compound, symmetry, system, method, result
trigonal Ge2BiGaTe5, P3m1, -, DFT-LDA, volume 28 Å³ per atom
tetragonal Cd3BN3, P4/mmm, -1% uniaxial strain parallel to [100], WC, "density of states within about 0.2 eV of the Fermi level 0.082 states/eV per atom; energy relative to the unstrained cell 0.682 meV/atom; uniaxial stress, positive in tension -1.611 GPa"
Na4SSe, P4/mmm, -1% biaxial strain in the (001) plane, PBE0@PBE, calculated band gap 3.9 eV
tetragonal ordered Zr0.5Ti0.5N, P4/mmm, (001)-plane biaxial strain: +2.4%, MACE-MPA-0 (machine-learned potential), volume 12 Å³ per atom